Computed values

crystal; system; method; result
third transition state in the aqueous cleavage of the Si-O bond of Si(OSiH3)3-OH (a cluster model of SiO2) by HO2⁻ (keeping its O-O bond); "3 further explicit waters, etchant at 1 mol/L, associative path; at this point: Si-O breaks"; B3LYP-D4/C-PCM; "internuclear distance of the scissile Si–O bond to the leaving group 2.213 Å; magnitude of the imaginary frequency ν‡ 108 cm^-1"
first transition state for cleavage of the Si–O bond in the SiO2 cluster model Si(OH)2F-OSi(OH)3 by HF2⁻ in aqueous solution; "4 further explicit waters, etchant at 1 mol/L, associative path; at this point: Si-F forms and H transfer"; B3LYP-D4/C-PCM; "internuclear distance of the scissile Si–O bond to the leaving group 1.623 Å; magnitude of the imaginary frequency ν‡ 187 cm^-1; forming Si–F bond distance 2.252 Å; angle θ between the incipient bond and the bond to the leaving group (LG) 85 degrees"
first intermediate of Si-O bond rupture in Si(OH)3-OSi(OH)2F (cluster representation of SiO2) by HF and H3O⁺ in water; "3 further explicit waters, etchant at 1 mol/L, its parts already together, associative path; at this point: adduct"; B3LYP-D4/C-PCM; "internuclear distance of the scissile Si–O bond to the leaving group 1.639 Å; d(Si–F) of the new bond 1.705 Å; angle subtended at the central atom by the added group and the leaving group 93 degrees"
first transition state for cleavage of the Si–O bond in the SiO2 cluster model Si(OSiH3)3-OSiH3 by H2PO4⁻ in aqueous solution; "3 further explicit waters, etchant at 1 mol/L, associative path; at this point: Si-O forms"; B3LYP-D4/C-PCM; "internuclear distance of the scissile Si–O bond to the leaving group 1.691 Å; magnitude of the imaginary frequency ν‡ 101 cm^-1; forming Si–O bond distance 2.288 Å; angle θ between the incipient bond and the bond to the leaving group (LG) 178 degrees"
product complex of the vapor-phase ligand exchange Ni(C5H7O2)2 + SiCl4 → Ni(C5H7O2)Cl + SiCl3OC(CH3)(CHC(CH3)(O)); "triplet; acac: acetylacetonate"; ωB97X-D3(BJ); "Si-O internuclear distance for the bond formed in going from reactants to products 1.70 Å; Mayer bond order (MBO) of the Si–O bond created during the reaction 1.78"
second transition state in the aqueous cleavage of the Si-O bond of Si(OH)3-OSi(CH3)3 (a cluster model of a silylated oxide or low-k film) by F⁻; "3 further explicit waters, etchant at 1 mol/L, associative path; at this point: Si-O breaks"; B3LYP-D4/C-PCM; "internuclear distance of the scissile Si–O bond to the leaving group 2.494 Å; magnitude of the imaginary frequency ν‡ 76 cm^-1"
third transition state in the aqueous cleavage of the Si-O bond of Si(OH)2F-OSiH3 (a cluster model of SiO2) by water; "6 further explicit waters, in pure water, associative path; at this point: H transfer"; B3LYP-D4/C-PCM; "internuclear distance of the scissile Si–O bond to the leaving group 1.866 Å; magnitude of the imaginary frequency ν‡ 443 cm^-1"
second transition state in the aqueous cleavage of the Si-O bond of Si(OH)3-OH by H3PO4; "2 further explicit waters, etchant at 1 mol/L, associative path; at this point: H transfer"; B3LYP-D4/C-PCM; "internuclear distance of the scissile Si–O bond to the leaving group 1.742 Å; magnitude of the imaginary frequency ν‡ 426 cm^-1"